Calculated properties

[HISS] SiO2 on Si0.75Ge0.25(001) coherently strained to Si, Si dangling bond (backed by two Si and one Ge, a centre of the Pb family) near the interface, 0.9 Å into the Si0.75Ge0.25 from interface 1, total charge 0, reaction: Si• + H2 → Si-H + H (remark: one path at one site in one model; the released atom ends up bonded, not free; the same calculation in HSE06 missed its lab check): forward activation energy = 1.06 eV
[r2SCAN] near-interface oxygen vacancy in a-Al2O3/a-SiO2, 2.6 Å into the amorphous Al2O3 from interface 1, total charge +1, reaction: H in the O vacancy → the vacancy + H on a nearby anion (remark: one path at one site in one model; not checked against measurements): forward activation energy = 3.56 eV